{"compound": "alpha-Ti", "space_group": "P63/mmc", "system": "Sr on a lattice site (Sr_Ti), 2.08% Sr doping", "method": "r2SCAN", "lattice parameter a [Å]": 2.954, "unit cell dimension c [Å]": 4.662, "mean dopant-site bond length (CN = 12) [Å]": 3.046, "atomic volume change ΔΩ/Ω_0 [%]": 1.812}
{"compound": "Pd2CaP2", "space_group": "P2/m", "method": "r2SCAN", "lattice parameter a [Å]": 4.105, "b lattice parameter [Å]": 4.103, "unit cell dimension c [Å]": 5.005}
{"compound": "Ni7Ir", "space_group": "Fm-3m", "system": "Ru dopant on an Ir site (Ru_Ir), site fraction 1/4", "method": "r2SCAN", "lattice parameter a [Å]": 7.087, "mean dopant-site bond length (CN = 12) [Å]": 2.501, "atomic volume change ΔΩ/Ω_0 [%]": -0.051}
{"compound": "Sb6Se2Te7", "space_group": "Cm", "method": "HSE06+D3", "lattice parameter a [Å]": 20.46, "b lattice parameter [Å]": 4.199, "unit cell dimension c [Å]": 14.05, "ρ [g/cm³]": 6.345, "mean nearest-neighbour (NN) spacing [Å]": 2.950, "conventional-cell β [°]": 129.4}
{"compound": "Rh3Nb13", "space_group": "Amm2", "method": "r2SCAN", "lattice parameter a [Å]": 6.546, "b lattice parameter [Å]": 9.198, "unit cell dimension c [Å]": 9.123}
{"compound": "Nb3Si2", "space_group": "P4/mbm", "method": "r2SCAN", "lattice parameter a [Å]": 6.729, "unit cell dimension c [Å]": 3.507}
{"compound": "Al4Cu5Ni", "space_group": "Cm", "method": "r2SCAN", "lattice parameter a [Å]": 11.69, "b lattice parameter [Å]": 4.074, "unit cell dimension c [Å]": 6.496}
{"compound": "V3C2Si", "space_group": "P63/mmc", "method": "r2SCAN", "lattice parameter a [Å]": 2.922, "unit cell dimension c [Å]": 16.96}